DFT results

formula; space group; case; theory; remark; result
amorphous In-Ga-Zn-O (In:Ga:Zn = 1:3:6); -; "In atom (bonded to 5 O; to 6 O without the defect; 2.02 Å from the defect) at an O vacancy (charge +2; the missing O was bonded to 2 In, 1 Ga and 1 Zn; nearest metals In at 2.0 Å, Zn at 2.2 Å, Ga at 2.3 Å, In at 2.7 Å and Zn at 3.3 Å)"; DFT (r2SCAN); "such values missed their lab check, which had only other elements; a learned potential made the glass; includes a lasting rearrangement of the glass"; "quadrupole coupling C_Q of ¹¹⁵In -358 MHz; field-gradient asymmetry η 0.12"
SiO2/Si0.75Ge0.25(001) strained to Si; -; Si dangling bond (backed by two Si and one Ge, a centre of the Pb family) near the interface, 0.9 Å into the Si0.75Ge0.25 from interface 1, total charge 0, reaction: Si-H + HF → Si-F + H2; RPBE; "one path at one site in one model; not checked against measurements"; forward barrier 1.40 eV
amorphous Al2O3 with 7.2 OH/nm²; -; reaction O-H* + Si(nPr)Cl3 → O-Si(nPr)Cl2* + HCl (Si(nPr)Cl3 = trichloro(propyl)silane), surface cell area 1.11 nm²; ωB97M-V//r²SCAN+rVV10; "r2SCAN+rVV10 missed its lab check on barriers; one patch of a glass that a learned potential made; other bonds change too; the slab has a lower form"; transition-state energy (relative to the separated reactants) -0.82 eV
LaPt4In; F-43m; r2SCAN-optimized geometry; HSE06 + Boltzmann transport with a constant mean free path; "the same calculation in r2SCAN missed its lab check; the mean Hall coefficient's sign depends on the scattering that is assumed"; ordinary weak-field Hall coefficient at 295 K (negative if electron-like) -0.894 ×10⁻¹⁰ m³/C
monoclinic gallium oxide; -; substitutional Al on the Ga site next to an O interstitial (Al_Ga–O_i), charge -1, spin 1/2, on the Ga site with 6 O at a mean 2.00 Å, about C1 symmetry, nucleus: Ga with 6 O at 1.93 to 2.15 Å, 2.54 Å from the atom with the most spin; hybrid DFT (HSE06); "this charge is never the stable one; the isotropic part lacks core polarization"; "isotropic ⁶⁹Ga hyperfine coupling a -30.6 MHz; axial ⁶⁹Ga hyperfine coupling b (A∥ = a + 2b) -0.83 MHz"
reaction NbH(Cp)* → Nb(Cp)* + H* on Si-terminated NbSi2(10-12); -; -; harmonic transition-state theory on RPBE//rev-vdW-DF2; -; "log10 of the forward rate constant in s⁻¹ (200 °C) 8.4; log10 of the forward rate constant in s⁻¹ (300 °C) 9.3; log10 of the forward rate constant in s⁻¹ (400 °C) 9.9; log10 of the backward rate constant in s⁻¹ (300 °C, per site at unit coverages) 8.0"
w-AlN:Sc with Sc at 41.7% of cation sites, filling adjacent (0001) cation layers successively; -; fully relaxed Al28Sc20N48 supercell; DFT (r2SCAN); -; "lattice constant a 3.272 Å; lattice constant c 5.175 Å"
pseudomorphic V on Pd(100); -; -; r²SCAN+rVV10; "this method missed its lab check on wetting; the slab's magnetism may be an artefact"; "energy per atom to add monolayer 1 from the unstrained bulk metal (negative if it wets) 0.06 eV; energy per atom to add monolayer 2 from the unstrained bulk metal -0.11 eV; energy per atom to add monolayer 3 from the unstrained bulk metal 0.26 eV; change in surface energy from the first monolayer, against the bulk metal 0.13 J/m²; binding energy per atom of the first monolayer against free atoms (positive if bound) 4.85 eV; energy per atom to bury the first monolayer under the substrate's top layer -1.08 eV"
bare Ru(0001); -; "reaction TaCl5 → TaCl4* + Cl* at a full inhibitor layer of aniline (bound by aniline → C6H6N* + ½ H2; 1.9 per nm²), less one molecule per cell,, 1.57 nm² cell, gas at 10 Pa"; transition-state theory on optB88-vdW//r²SCAN+rVV10; "not checked against measurements; with estimated vibrations"; "Arrhenius activation energy of the reaction from the adsorbed state (400 °C) 0.39 eV; log10 of the rate constant of the reaction from the adsorbed state in s⁻¹ (400 °C) 10.3; log10 of the reverse rate constant in s⁻¹ (400 °C) 6.5; log10 of the forward rate per site in s⁻¹, ignoring the reverse reaction (400 °C) 4.0"
Al(CH3)2Cl(ads) + TiCl4(ads) → Al(CH3)2Cl2(ads) + TiCl3(ads) on Al-terminated γ-TiAl(110); -; -; harmonic transition-state theory on r²SCAN+rVV10//rev-vdW-DF2; "the same calculation in rev-vdW-DF2 missed its lab check on barriers; the energy of spin polarization is rev-vdW-DF2's; only an estimate, as no saddle converged; the slab's lower magnetic state isn't used"; "log10 of the forward rate constant in s⁻¹ (200 °C, per site at unit coverages) 1.2; log10 of the forward rate constant in s⁻¹ (300 °C, per site at unit coverages) 3.3; log10 of the forward rate constant in s⁻¹ (400 °C, per site at unit coverages) 4.8; log10 of the backward rate constant in s⁻¹ (300 °C, per site at unit coverages) 7.5"
AlFI2* on Al/Ni-terminated NiAl(110); -; -; rev-vdW-DF2; "this method missed its lab check on binding energies; a bond is so stretched that an adsorbate may be little more than its pieces; some starts fell apart, so it may be short-lived"; "harmonic free energy of adsorption at 10 Pa (200 °C) -0.80 eV; harmonic free energy of adsorption at 10 Pa (300 °C) -0.53 eV; harmonic free energy of adsorption at 10 Pa (400 °C) -0.26 eV"
2H-MoS2; P63/mmc; N on S's site, 2H polytype, at the measured lattice, charge 0, C3v symmetry, local vibrational mode: the 2nd highest of 3, 2-fold degenerate; hybrid DFT (HSE06); -; harmonic wavenumber 563 cm-1
gaseous SeH(vinyl); -; name: hydrido(vinyl)selenium; r²SCAN-D4//ωB97X-D3(BJ); not checked against measurements; "vertical ionization energy 8.50 eV; adiabatic ionization energy 8.40 eV"
clean Mo(110); -; "reaction MoCp2H2 → C10H11Mo* + H* (by C-H scission; MoCp2H2 = bis(cyclopentadienyl)dihydridomolybdenum) at a full inhibitor layer of acetylacetone (enol) (bound by Hacac → C5H7O2* + ½ H2; 3.3 per nm²), 1.54 nm² supercell, gas pressure 10 Pa"; transition-state theory on optB88-vdW//r²SCAN+rVV10; "not checked against measurements; a higher saddle may lie on the way; a product has no bond to the surface, and might desorb; with estimated vibrations"; log10 of the reverse rate constant in s⁻¹ (250 °C) -5.7
gas-phase reaction VCl3(NCO) → VCl3 + NCO; -; -; a collision-limit estimate on r²SCAN-D4//PBE0-D3(BJ); not checked against measurements; "log10 of an upper bound on the high-pressure rate constant in s⁻¹ (200 °C) -19.4; log10 of an upper bound on the high-pressure rate constant in s⁻¹ (300 °C) -12.8; log10 of an upper bound on the high-pressure rate constant in s⁻¹ (400 °C) -8.2"
F⁻-induced In–N bond scission in the InN model cluster In(OH)2(H2O)-NHIn(OH)2(H2O) in water; -; with 3 extra explicit water molecules and 1 M etchant, route where the new group first attaches to the metal; PBE0-D3(BJ)/SMD//B3LYP-D4; "this method missed its lab check; includes the metal's uptake of water; the metal may hold too few waters; forms with a further bridge, which can be much lower, were left out"; "Gibbs energy of the reactant complex relative to the separated reactants (25 °C) -7.1 kJ/mol; Gibbs energy of the first transition state relative to the separated reactants (In-F forms, 25 °C) 16.7 kJ/mol; Gibbs energy of the intermediate relative to the separated reactants (with the bond whole and a new group other than water on the metal, 25 °C) -25.5 kJ/mol; Gibbs energy of the second transition state relative to the separated reactants (In-N breaks, 25 °C) 41.5 kJ/mol; Gibbs energy of the product complex relative to the separated reactants (25 °C) -7.6 kJ/mol"
gas-phase formation of Co(CH3)Cl and Al(CH3)2Cl from CoCl2 and Al(CH3)3 via ligand exchange; -; -; collision-limit rate theory on PBE0-D3(BJ)//ωB97X-D3(BJ); "not checked against measurements; no saddle was found, and the real rate may be far lower; the pair may be trapped as a complex"; "log10 of an upper bound on the rate constant in cm³ molecule⁻¹ s⁻¹ (100 °C, high-pressure limit) -9.5; log10 of an upper bound on the rate constant in cm³ molecule⁻¹ s⁻¹ (200 °C, high-pressure limit) -9.4; log10 of an upper bound on the rate constant in cm³ molecule⁻¹ s⁻¹ (300 °C, high-pressure limit) -9.4; log10 of an upper bound on the rate constant in cm³ molecule⁻¹ s⁻¹ (400 °C, high-pressure limit) -9.4"
glassy InGaZnO4; -; O atom (bonded to 3 In at 2.05 to 2.12 Å), quenched sample no. 1, free of defects; LAK on r²SCAN geometries; "such values missed their lab check; a learned potential made the glass"; quadrupole coupling C_Q of ¹⁷O 4.55 MHz
bare TiN(100) slab; -; "bis(cyclopentadienyl)ruthenium adsorbed on a full inhibitor layer of butanal (bound by butanal → C4H7O* + ½ H2; 5.6 per nm²), less one molecule per cell,, surface cell area 1.78 nm²"; transition-state theory on rev-vdW-DF2//r²SCAN+rVV10; "not checked against measurements; with estimated vibrations"; "Arrhenius activation energy of molecular desorption (250 °C) 0.37 eV; log10 of the rate constant of molecular desorption in s⁻¹ (150 °C) 11.9; log10 of the rate constant of molecular desorption in s⁻¹ (250 °C) 12.8"
amorphous SiO2 with 4.1 OH groups/nm²; -; "N atom (in C8H25N4Sn; bonded to H, 2 C and Sn) of reacted Sn(NMe2)4 (turned into C8H25N4Sn (with H from the slab, on O)), adsorbed at an areal density of 0.69/nm²"; PBEsol ΔSCF on r²SCAN+rVV10 geometries; "its lab check passed, but had no case like this; one small patch, and a learned potential made the glass; the surface is metastable, as it has a lower form; other products may be lower"; core-level N 1s binding energy (from the vacuum level of the adsorbate-free surface, calibrated to one measured line) 405.82 eV
2H-tungsten disulfide; P6_3/mmc; substitutional Ba on the W site (Ba_W); hybrid DFT (HSE06); not converged with the cell's size; "transition level above valence band (0/-1) 0.34 eV; transition level below conduction band (0/-1) 1.25 eV; transition level above valence band (-1/-2) 1.17 eV; transition level below conduction band (-1/-2) 0.42 eV"
monoclinic HfO2; P21/c, #14; hafnium-site technetium, global-minimum configuration found for each charge state; hybrid DFT (HSE06); "the supercell may bias an open shell's anisotropy; not checked against measurements"; "change in formation energy at a hydrostatic volume change of -1.5% (charge +1, Fermi level at the valence band top) -122 meV; change in formation energy at a hydrostatic volume change of +1.5% (charge +1, Fermi level at the valence band top) 109 meV; change in formation energy at -2% biaxial strain in the (001) plane (charge +1, Fermi level at the valence band top) -299 meV; change in formation energy at +2% biaxial strain in the (001) plane (charge +1, Fermi level at the valence band top) 183 meV; change in formation energy at -1% strain under uniaxial stress along [100] (charge +1, Fermi level at the valence band top) -60 meV; change in formation energy at +1% strain under uniaxial stress along [100] (charge +1, Fermi level at the valence band top) 59 meV"
tantalum carbide; Fm-3m; Ni solute, element-rich limits at μ_i = μ_i(pure element) or where a vacancy formation energy reaches zero, other compounds neglected; PBEsol on r²SCAN geometries; not checked against measurements; "equilibrium activation energy of diffusion as an interstitial, from its most stable site (Ta-rich) 5.41 eV; equilibrium activation energy of diffusion as an interstitial, from its most stable site (C-rich) 4.98 eV"
gas-phase dissociation Ta(O)Me3⁺ → TaMe3⁺ + O; -; -; ωB97M-V//ωB97X-D3(BJ); not checked against measurements; dissociation energy at 0 K 5.14 eV
Ca-doped antipolar orthorhombic Pbca Hf0.5Zr0.5O2 with 9.38% Ca on the cation sites and 4.69% charge-compensating O vacancies on the O sites; -; zero pressure, one Zr15Hf14Ca3O61 SQS; r²SCAN+rVV10; not checked against measurements; calculated band gap (counting any defect levels) 4.2 eV
amorphous TiO2 with 4.1 OH/nm²; -; "MoCl5 adsorbed on a full inhibitor layer of bis(dimethylamino)dimethylsilane (bound by SiMe2(NMe2)2 + H* → SiC4H12N* + C2H7N; 2.0 per nm²), surface cell area 1.46 nm²"; transition-state theory on optB88-vdW//r²SCAN+rVV10; "not checked against measurements; one patch of a glass that a learned potential made; the adsorbed precursor is ionized, so this holds only at about one per cell; with estimated vibrations"; "Arrhenius activation energy of molecular desorption (400 °C) 0.88 eV; log10 of the rate constant of molecular desorption in s⁻¹ (250 °C) 8.0; log10 of the rate constant of molecular desorption in s⁻¹ (400 °C) 9.9; log10 of the rate constant of molecular desorption in s⁻¹ (550 °C) 11.1"
amorphous In-Ga oxide (In:Ga = 1:5); -; "O atom (bonded to 1 In and 2 Ga; 3.32 Å from the defect) at an O vacancy (charge +2; the missing O was bonded to 1 In and 2 Ga; nearest metals Ga at 2.0 Å, In at 2.4 Å, Ga at 2.5 Å, Ga at 3.4 Å and Ga at 3.7 Å)"; DFT (r2SCAN); "not checked against measurements; a learned potential made the glass; the structure isn't a minimum in HSE06; includes a lasting rearrangement of the glass; without the cell's charged background, about 0.2 eV higher per unit of positive charge; with the core hole its sign may differ"; "initial-state O 1s binding-energy shift (relative to its element's mean in the defect-free film) -0.29 eV; initial-state O 1s binding-energy shift (relative to the same atom without the defect) -0.30 eV"
neutral C atom interacting with a neutral K atom in vacuum; -; most stable electronic state found, E = 0 for the dissociated atoms; scalar-relativistic PBE0; not checked against measurements; "interaction energy (0.35 Å apart) 790.2 eV; interaction energy (0.4 Å apart) 569.3 eV; interaction energy (0.45 Å apart) 425.4 eV; interaction energy (0.5 Å apart) 327.9 eV; interaction energy (0.6 Å apart) 203.2 eV; interaction energy (0.7 Å apart) 122.7 eV"
GaF3(01-12) (6-fold coordinated site); -; reaction GaCl2* + F* + SiCl4(g) → GaCl3* + SiFCl3(g) at a top Ga atom (originally bonded to 6 F), 2.01 nm² supercell; RPBE//r²SCAN+rVV10; "not checked against measurements; a state may be metastable"; reaction energy of the ligand's uptake 0.20 eV
gadolinium-doped wurtzite AlN (33.3% of cation sites); -; stress-free, Al32Gd16N48 SQS supercell, one configuration, monodomain; DFT (LDA); not checked against measurements; "elastic constant C11 244 GPa; elastic constant C12 132 GPa; elastic constant C13 124 GPa; elastic constant C33 230 GPa; elastic constant C44 66 GPa"
gaseous Ru(CO)2⁺; -; doublet, cation of: dicarbonylruthenium; PBE0-D3(BJ)//ωB97X-D3(BJ); -; electronic energy of the quartet relative to the doublet 0.34 eV
gaseous MoCl2(NCMe)2; -; name: bis(acetonitrile)dichloromolybdenum; binary-encounter-Bethe (BEB) theory on Hartree-Fock orbitals with an ωB97M-V threshold; "not checked against measurements; Hartree-Fock's electronic state may differ from DFT's"; "total electron-impact ionization cross section at 50 eV 23.9 Å²; total electron-impact ionization cross section at 70 eV 25.0 Å²; total electron-impact ionization cross section at 100 eV 24.2 Å²; total electron-impact ionization cross section at 200 eV 19.0 Å²; total electron-impact ionization cross section at 500 eV 11.1 Å²; total electron-impact ionization cross section at 1000 eV 6.72 Å²"